First-principles data

| compound | symmetry | case | method | result |
|---|---|---|---|---|
| hafnium monosilicide (HfSi) | Cmmm | - | r2SCAN meta-GGA | density of states N(E) averaged over approximately E_F ± 0.2 eV 0.423 states/eV per atom |
| β-LiPb | Pm-3m | -2.4% uniaxial strain along [110] | DFT (PBE) | density of states N(E) averaged over approximately E_F ± 0.2 eV 0.341 states/eV per atom; mean magnitude of the group velocity on the Fermi surface 13.81 10⁵ m/s |
| RuFe6 | C2/m | +3% uniaxial strain along [010], other dimensions held | DFT (PBEsol) | density of states N(E) averaged over approximately E_F ± 0.2 eV 0.965 states/eV per atom; spin polarization near E_F 28.71 %; max. atomic spin moment m_s 2.373 μB; energy relative to the unstrained structure 10.09 meV per atom; σ_uniaxial (tensile > 0) 9.297 GPa |
| BeSnSi2P4 | I-4 | at 4 GPa | DFT (PBE) | density of states N(E) averaged over approximately E_F ± 0.2 eV 0.410 states/eV per atom |
| fcc tin | - | - | r2SCAN meta-GGA | density of states N(E) averaged over approximately E_F ± 0.2 eV 0.506 states/eV per atom; mean magnitude of the group velocity on the Fermi surface 15.58 10⁵ m/s; total energy with respect to the P63/mmc structure 230.7 meV per atom |
| GeSi4C5 | Cm | +1.5% biaxial strain in the (100) plane | GFN1-xTB (tight binding) | density of states N(E) averaged over approximately E_F ± 0.2 eV 0.061 states/eV per atom; energy relative to the unstrained structure 3.496 meV per atom; mean in-plane stress σ_∥ (positive = tensile) 3.031 GPa |
| Mg3Ag4In | R-3m | +1% biaxial strain in the (0001) plane, other dimensions held | revTPSS | density of states N(E) averaged over approximately E_F ± 0.2 eV 0.256 states/eV per atom |
| HfIn3N4 | Pm-3m | - | rSCAN | density of states N(E) averaged over approximately E_F ± 0.2 eV 0.269 states/eV per atom |
| W3Ni2 | Immm | on the lattice of Fe3Ni2 | PW91 | density of states N(E) averaged over approximately E_F ± 0.2 eV 0.729 states/eV per atom |
| Fe2Pt2PdNi3 | Pmm2 | -4.5% uniaxial strain along [001] | DFT (PBEsol) | density of states N(E) averaged over approximately E_F ± 0.2 eV 0.891 states/eV per atom; spin polarization near E_F -57.52 %; max. atomic spin moment m_s 3.038 μB; energy relative to the unstrained structure 14.01 meV per atom; σ_uniaxial (tensile > 0) -7.395 GPa |
| MnWSn | P6_3/mmc | on the lattice of MnFeSn | DFT-LDA | density of states N(E) averaged over approximately E_F ± 0.2 eV 0.643 states/eV per atom; spin polarization near E_F 0.67 %; max. atomic spin moment m_s 2.031 μB |
| Ni3Co3Al2 | P-6m2 | on the lattice of Ir3Co3Al2 | vdW-DF2 | density of states N(E) averaged over approximately E_F ± 0.2 eV 1.605 states/eV per atom; spin polarization near E_F -70.90 %; max. atomic spin moment m_s 1.454 μB |